Computed values

Formula & Case & Theory & Remark & Result \\
\hline
gaseous SiHBr3 & - & PBE0-D3(BJ) & - & Si-Br bond distance 2.20 angstrom; Si-H bond distance 1.47 angstrom \\
gaseous Ru(CO)(PH3) & name: carbonyl(phosphine)ruthenium & ωB97M-V without VV10//ωB97X-D3(BJ) & not checked against measurements; a ground state's spin is unsure & mean static electronic polarizability volume α′ 13.6 Å3 \\
gas-phase reaction ZrCl3(dmp) → ZrCl3 + dmp & dmp: 3-dimethylaminopropyl & ωB97M(2)//PBE0-D3(BJ) & not checked against measurements & enthalpy of bond dissociation at 298 K 373.8 kJ mol⁻¹ \\
a-InGaZnO$_{4}$ obtained at a quenching rate of 270 K ps⁻¹ & O atom (bonded to 3 In and 1 Zn at 1.98 to 2.41 Å), pristine structure from quench run 6 & r2SCAN & such values missed their lab check; a learned potential made the glass & NQCC C_Q for ¹⁷O -2.41 MHz; electric field gradient asymmetry parameter 0.88 \\
bare TiN(100) & bis(ethylcyclopentadienyl)ruthenium adsorbed on a full inhibitor layer of CF3COOH (bound by CF3COOH → C2O2F3* + ½ H2; 5.6 per nm²), less one molecule per cell,, 1.78 nm² cell, gas at 10 Pa & transition-state theory on r²SCAN+rVV10 & not checked against measurements; with estimated vibrations & log10 of the fractional coverage of physisorbed or chemisorbed intact molecules in equilibrium with the gas at 250 °C, not counting reactions -8.6 \\
amorphous-phase SiO$_{2}$ & one HF molecule, closest guest–host pair H···O at 1.51 Å, in one cell's bottleneck, bounded by a ring of 7 Si plus 7 O and centred 2.22 Å from the nearest atom of the glass without the guest & PBE0-D3(BJ) on r²SCAN+rVV10 geometries & not checked against measurements; a learned potential made the glass; one of the path's saddles is unconfirmed, so the barrier may be too low & activation energy of permeability (peak of the lowest-barrier path across the glass, gas-phase reference) 0.16 eV; migration barrier from the lowest-energy site to the highest saddle point on the most favorable path through the glass 0.58 eV \\
amorphous Al$_{2}$O$_{3}$ with 7.2×10¹⁴ OH/cm² & reaction Mo(CO)6 → Mo(CO)5* + CO at a full inhibitor layer of benzenethiol (bound by PhSH + OH* → C6H5S* + H2O; 2.7 per nm²), less one molecule per cell,, lateral cell area 1.11 nm², under 10 Pa of gas & transition-state theory on HSE06-D3(BJ)//r²SCAN+rVV10 & not checked against measurements; one patch of a glass that a learned potential made; the slab has a lower form; with estimated vibrations & common logarithm of the net per-site reaction rate in s⁻¹ at 150 °C, competition from other reactions ignored -11.8; common logarithm of the net per-site reaction rate in s⁻¹ at 250 °C, competition from other reactions ignored -9.7; common logarithm of the net per-site reaction rate in s⁻¹ at 350 °C, competition from other reactions ignored -8.2 \\
the reaction Si2* → 2 Si* on Si-terminated Mo3Si(110) & - & r²SCAN+rVV10//rev-vdW-DF2 & not checked against measurements & energy of reaction with all species adsorbed separately 0.06 eV \\
decomposition of adsorbed Co(CH$_{2}$CHCH$_{2}$)(CO)$_{2}$ to adsorbed Co(CO)$_{2}$ and adsorbed CH$_{2}$CHCH$_{2}$ on the Co(0001) surface & - & RPBE//rev-vdW-DF2 & - & forward barrier E$_{a}$,fwd, referenced to the adsorbed reactant 0.69 eV \\
fluorine interstitial (F_i) in amorphous In-Ga oxide with In:Ga = 1:5 & q = -1, fluoride, d(F–Ga) = 1.98 Å, 2.01 Å & r2SCAN & a learned potential made the glass & ω$_{max}$ of the defect (harmonic, host fixed) 381 cm^-1; net Bader charge of that fluorine atom -0.80 e \\
baddeleyite (ZrO$_{2}$) & Cl-F pair ($\mathrm{Cl_{O}}$–$\mathrm{F_{O}}$), charge +2, on the O site with 3 Zr at 2.05 to 2.16 Å, atom: Zr with 5 O at 2.01 to 2.27 Å, 1 F at 2.43 Å and 1 Cl at 2.44 Å, 2.4 Å from the defect & HSE06 ΔSCF on r²SCAN geometries & such values missed their lab check, which had only other elements & Zr 3d core-level shift relative to the perfect crystal 0.55 eV \\
gas-phase addition of BH$_{3}$ to VOCl$_{3}$ to form VH(BH$_{2}$O)Cl$_{3}$ & - & transition-state theory with Eckart tunneling on ωB97M-V//ωB97X-D3(BJ) & not checked against measurements; one step's saddle wasn't found in DFT; overstated, as the saddle lies below the reactants; may be far slower at low pressure & base-10 logarithm of the limiting high-pressure rate constant k$_{∞}$ in cm³ molecule⁻¹ s⁻¹ at 100 °C -13.0; base-10 logarithm of the limiting high-pressure rate constant k$_{∞}$ in cm³ molecule⁻¹ s⁻¹ at 200 °C -13.1; base-10 logarithm of the limiting high-pressure rate constant k$_{∞}$ in cm³ molecule⁻¹ s⁻¹ at 300 °C -13.1; base-10 logarithm of the limiting high-pressure rate constant k$_{∞}$ in cm³ molecule⁻¹ s⁻¹ at 400 °C -13.1 \\